{"formula": "B1 P2 Ti6", "sg": "P-62m", "case": "(10-10) facet, t_film = 16.9 Å", "xc": "BLYP", "work function [eV]": 2.93}
{"formula": "Ga2 Mo1 Ti3", "sg": "P4/mmm", "case": "(110) facet, t_film = 9.0 Å", "xc": "HSEsol", "work function [eV]": 4.67}
{"formula": "Al1 Mn1 Si1", "sg": "I4mm", "case": "(110) facet, t_film = 6.4 Å", "xc": "DFT-r2SCAN", "remark": "doubtful", "work function [eV]": 4.23}
{"formula": "BaPtAuBiSb", "sg": "P21/m", "case": "(100) surface, 9.8 Å film", "xc": "DFT (LDA)", "work function [eV]": 3.93}